DFT results

With LAK with a full core hole on r²SCAN geometries, we obtain for an O atom (of a hydroxyl; neighbours Ga at 2.01 Å (which has 5 O), Ga at 2.12 Å (6 O), In at 2.26 Å (5 O); H at 0.989 Å; 0.99 Å from the defect) at interstitial H (charge +1; as a hydroxyl; nearest metals Ga at 2.4 Å, Ga at 2.5 Å, Ga at 2.6 Å, Ga at 2.6 Å and In at 2.7 Å) in amorphous oxide with a metal composition of In:Ga:Zn = 1:4:1 (1 eV broadening, energy scale calibrated to ZnO's measured peak) (remark: such values missed their lab check; a learned potential made the glass) an oxygen K-edge XAS onset (0.25 Mb cross-section threshold) of 534.00 eV, an O K-edge absorption centroid position in the 528–548 eV window of 539.79 eV, an O K-edge XAS peak position (1st of 3 peaks) of 536.9 eV, an O K-edge NEXAFS peak energy (2nd peak out of 3) of 540.9 eV and an energy position of peak 3 of 3 in the O K-edge absorption spectrum of 543.2 eV.
With r²SCAN with half a core hole, we obtain for an O atom (neighbours Ga at 1.77 Å (which has 4 O), Zn at 1.93 Å (4 O), Zn at 2.06 Å (4 O)) in amorphous oxide of Ga and Zn in the atomic ratio 1:1 (defect-free, quenched sample 2, 1 eV broadening, energy scale calibrated to ZnO's measured peak) (remark: such values missed their lab check; a learned potential made the glass) an oxygen K-edge XAS onset (0.25 Mb cross-section threshold) of 531.79 eV, an O K-edge absorption centroid position in the 528–548 eV window of 539.13 eV, an O K-edge XAS peak position (1st of 3 peaks) of 536.7 eV, an O K-edge NEXAFS peak energy (2nd peak out of 3) of 539.1 eV and an energy position of peak 3 of 3 in the O K-edge absorption spectrum of 544.3 eV.